Computed values

- LiScCr2O8 in I-4m2, no. 119: r²SCAN shifted to the HSE06 gap refractive index perpendicular to the c axis at 589 nm 2.32, refractive index nc at 589 nm 2.46
- Pb3Se2Cl2 in C2/m: r²SCAN shifted to the HSE06 gap + SOC n at 589 nm along the indicatrix axis 20° from the crystallographic c axis 3.09, refractive index at 589 nm for light polarized at 16° to a 4.22, refractive index n along [010] at λ = 589 nm 4.42